Ni3Ag (Pmm2, No. 25)
functional: WC
magnetization M: 0.41 μB per atom

CrRh6Ru (P4/mmm, No. 123)
functional: GGA-PBEsol
magnetization M: 0.21 μB per atom

MnFe3PdPt5 (Pmm2, No. 25)
functional: PBEsol+SOC
remark: not the ground state
magnetization M: 1.42 μB per atom

Ti4CrN4 (I4/m, No. 87)
functional: LDA
magnetization M: 0.04 μB per atom

MnO (P63mc)
functional: r²SCAN
magnetization M: 2.50 μB per atom

TaFeAs (P-62m, No. 189)
functional: r²SCAN
remark: doubtful: it relaxed to a cell whose proportions differ from the given one's by over 8%
magnetization M: 0.78 μB per atom

FeNi5 (C2/m, No. 12)
functional: GGA-PBEsol
magnetization M: 0.95 μB per atom

Fe4MnPdPt4Ni2 (P4mm)
functional: HSE12s
magnetization M: 1.74 μB per atom

Hf2MnNi3 (R-3m, No. 166), noncoplanar tetrahedral spin state
functional: GGA-PBEsol
magnetization M: 0.00 μB per atom

Cu2P2O7 (P21/c)
functional: HSE
magnetization M: 0.18 μB per atom

LaNi2S4 (I4_1/a, No. 88), AFM stacking of FM (110) layers
functional: r²SCAN
magnetization M: 0.14 μB per atom

IrNi5 (P-62m, No. 189), P = 4 GPa
functional: HSEsol
magnetization M: 0.82 μB per atom